Simulation summary

Crystal	Space group	Functional	Bulk modulus K [GPa]	measured
ordered Hg0.5Zn0.5Se0.5Te0.5	R3m	DFT (PBE)	41	-
wurtzite ZnO	P63mc	DFT-LDA	162	bulk modulus = 138.9 GPa (zincite, polycrystal, 298 K, isothermal, 99% dense, ultrasonic interferometry)